Calculated properties

- largely disordered LuW on top of Al2O3, with 7 O/nm² at the interface: r2SCAN (remark: a learned potential made the glass; this method failed its lab check) WF_eff 3.535 eV
- CdSnP2 (110) [I-42d]/AlInP2 (100) [P-4m2] [zincblende (110)] interface: r2SCAN+rVV10 (remark: not checked against measurements) Ev(CdSnP2) - Ev(AlInP2) 0.24 eV, Ec(CdSnP2) - Ec(AlInP2) -0.73 eV
- MoIr deposited on N-terminated diamond (111): r2SCAN specific interface energy γi 5.20 J m-2
- Pt2Ga3 on β-Ga2O3(001): r2SCAN with HSE06 band edges (remark: this method failed its lab check) barrier height ΦBn 1.22 eV, barrier height ΦBp 2.97 eV
- LaSeF (10-10) [P6_3/mmc]/Si (110) [Fd-3m] interface: r2SCAN+rVV10 with HSE06 band edges Ev(LaSeF) - Ev(Si) -1.28 eV, Ec(LaSeF) - Ec(Si) 0.05 eV
- RuAl (110) in contact with BaO (110): r2SCAN+rVV10 film–substrate separation 1.23 Å
- Al3Ca on top of Al2O3: r2SCAN (remark: a learned potential made the glass) separated-electrode WF 2.688 eV, unrelaxed work of separation 1.601 J m-2
- ML WS2 channel with a Sn0.6Nb0.4O2.2 dielectric: r2SCAN with hybrid band edges (remark: a learned potential made the glass; this method failed its lab check) conduction-edge offset (barrier for electrons) -0.591 eV, valence-edge offset (barrier for holes) 2.825 eV